{"compound": "a 2-atom Rh cluster on bare bixbyite In2O3(111)", "system": "lowest form found, including any reaction with the surface", "method": "rev-vdW-DF2", "remark": "the same calculation in r2SCAN+rVV10 missed its lab check; it reacts with the surface, and a lower structure may well be missing", "energy released per atom when isolated adatoms aggregate into the cluster (positive if exothermic) [eV]": 0.79, "formation energy per metal atom (reference: bulk metal) [eV]": 2.08, "per-atom atomization energy of the supported cluster, to free atoms and the bare surface [eV]": 4.03}
{"compound": "originally adsorbate-free Si(100) with buckled dimer rows in p(2×2) order, with 6.8 Cl nm⁻² added by adsorption", "system": "1.18 nm² cell", "method": "r2SCAN+rVV10", "remark": "from a provisional projection", "average back-bond ICOHP to Si before surface modification (bonds that stay intact, surface Si that receives 1 added Cl) [eV]": -5.59, "final-state average ICOHP of the unbroken back bonds to Si of surface Si atoms having 1 added Cl neighbours [eV]": -5.29}
{"compound": "oxygen-vacancy–chlorine complex near the amorphous SiO₂/amorphous InGaZnO₄ interface (model no. 2)", "system": "3.2 Å into the amorphous InGaZnO4 from interface 1", "method": "HSE06", "remark": "one site in one model", "net spin magnetic moment in charge state +1 [μB]": 0.00, "minimum bond length at the Cl atom (Cl–Ga bond), charge state +1 [Å]": 2.254, "IAO-based partial atomic charge on Cl at total charge +1 [e]": -0.29}
{"compound": "amorphous In-Ga-Zn oxide (In:Ga:Zn = 2:1:2)", "system": "O atom (neighbours Ga at 1.80 Å (which has 4 O), In at 2.11 Å (5 O), In at 2.17 Å (5 O); 1.6 Å from the defect) at an O vacancy (charge +2; the missing O was bonded to 2 In, 1 Ga and 1 Zn; nearest metals Zn at 2.0 Å, Ga at 2.4 Å, In at 2.4 Å, In at 2.4 Å and Zn at 3.2 Å), 1 eV broadening, energy scale calibrated to ZnO's measured peak", "method": "LAK with a full core hole on r2SCAN geometries", "remark": "not checked against measurements; a learned potential made the glass; includes a lasting rearrangement of the glass", "O K-edge absorption cross section at the 1st of 4 peaks [Mb]": 1.07, "oxygen K-edge photoabsorption cross section at peak 2 of 4 [Mb]": 0.83, "oxygen K-edge X-ray absorption cross section at peak 3 of 4 [Mb]": 0.47, "cross section at the 4th of 4 maxima in the O K-edge XANES [Mb]": 0.55}